Simulation summary

With PBEsol+DMFT, we obtain for Cr_Al in wurtzite AlN (substitution level 1/36) a largest persistent d-electron local moment in the paramagnet of 2.855 μB and a largest equal-time local magnetic moment of any d shell of 3.032 μB.
With r2SCAN meta-GGA, we obtain for Fe_Mo in wolframite-type MgMoO4 (space group P2/c, monoclinic) (substitution level 1/4) a total magnetization of the cell of 2 μB and a largest atomic spin magnetic moment of 1.883 μB.
With vdW-DF3-opt2, we obtain for Ag_Pb (5-fold site) in CdPb3S4 (space group Imm2, orthorhombic) (substitution level 1/9) a computed widest band gap in the vicinity of the Fermi level of 0.772 eV and a computed HOMO-LUMO gap of 0.000 eV.
With EAM (force field), we obtain for Ag4Al3Cu (space group P2/m, monoclinic) (remark: without LO-TO splitting) a maximum zone-center phonon frequency (no LO-TO splitting) of 281 cm⁻¹.
With HSE06 hybrid DFT, we obtain for the (100) surface plane of CuMg4Rh3 (space group I4/mmm, tetragonal) (film 8.7 angstroms in thickness) (remark: doubtful: it includes the strain energy of another functional's geometry) a surface energy per unit area of 1.49 J/m².
With r²SCAN+D3(BJ), we obtain for Zr2TiSn2Se10 (space group P3m1) a lattice parameter a of 3.761 angstrom and a unit-cell parameter c of 30.80 angstrom.
With r2SCAN meta-GGA, we obtain for Ru3ScTi2 (space group P4/mmm, tetragonal) a V/N of 15.0 A^3/atom.
Calculations on Nb4AlC2P (space group P-6m2) with HSE06 hybrid DFT (remark: doubtful: it includes the strain energy of another functional's geometry) yield a ΔH_f of -0.81 eV per atom.
With WC, we obtain for the (100) surface plane of N4TaTi4 (space group I4/m, tetragonal) (film 13.3 angstroms in thickness) a work function of 2.67 eV.
With BEEF-vdW, we obtain for In_Sn in Pd7Sn (space group Fm-3m, cubic) (substitution level 1/4) a density of states N(E) averaged over approximately E_F ± 0.4 eV of 1.213 states/eV per atom.
Calculations on the (100) surface plane of AgNiZn4 (space group C2/m, monoclinic) (film 4.3 angstroms in thickness) with DFT (PBEsol) yield a density of states N(E) averaged over approximately E_F ± 0.2 eV of 0.563 states/eV per atom.
Calculations on Pb_Au in AuS2ScSeSn (space group Cmcm, orthorhombic) (substitution level 1/6) with vdW-DF3-opt1 (remark: doubtful: it includes the strain energy of another functional's geometry) yield an energy of substitution of 0.37 eV.
With SCAN, we obtain for V_Sc (q = 0) (site 2 of 4) in InN7Sc4Y2 (space group Imm2, orthorhombic) (28-atom supercell, referenced to the pure elements) (remark: doubtful: it includes the strain energy of another functional's geometry) a defect formation enthalpy ΔH_f of 9.88 eV.
With r2SCAN meta-GGA, we obtain for Pt substituting for Li (site 1 of 2) in Li2MgMnF6 (space group R3) (1 in 8) an energy of substitution of 8.51 eV.
With r²SCAN+SOC, we obtain for Ag2AuCu4In2 (space group C2/m, monoclinic) a density of states N(E) averaged over approximately E_F ± 0.4 eV of 0.260 states/eV per atom.
With rVV10, we obtain for C_Se in skippenite (Bi2Se2Te) (space group R-3m, rhombohedral) (substitution level 1/14) (remark: doubtful) an energy of substitution of 5.22 eV.
Calculations on In_Mg in BiCLa2Mg (space group P4/mmm, tetragonal) (substitution level 1/6) with HSE06 hybrid DFT yield a density of states N(E) averaged over approximately E_F ± 0.4 eV of 0.342 states/eV per atom.
Calculations on ordered PbSnSe1.5Te0.5 (space group Amm2, orthorhombic) with HSE06 hybrid DFT yield a computed energy band gap of 0.52 eV.
Calculations on the (11-20) surface of BaTa2O6 (space group P-31m) (8.0 Å film) with BLYP (remark: doubtful: it includes the strain energy of another functional's geometry) yield a surface energy per unit area of 0.72 J/m².
Calculations on the (110) surface of Sc4RhPd3 (space group P4/mmm) (9.1 Å film) with r2SCAN meta-GGA yield a surface energy per unit area of 1.34 J/m².
With HSE12, we obtain for N_O (next to 2 Sc and 2 Y) in O4Sc2Y (space group Cmcm, orthorhombic) (substitution level 1/24) a density of states N(E) averaged over approximately E_F ± 0.4 eV of 0.092 states/eV per atom.
With DFT (PBEsol), we obtain for the (110) surface of PtSi2 (space group Pnnm) (12.3 Å film) a work function of 4.60 eV.
With HSE06 hybrid DFT, we obtain for a neutral Ni vacancy (next to 6 Sn and 3 Y) in YNiSn (space group P31m) (27-atom cell, from the pure elements) (remark: doubtful: it includes the strain energy of another functional's geometry) a defect formation enthalpy ΔH_f of 1.61 eV.
Calculations on the (010) surface plane of SeTe2Zn3 (space group Cc, monoclinic) (film 18.8 angstroms in thickness) with DFT-LDA yield an EA of 4.06 eV.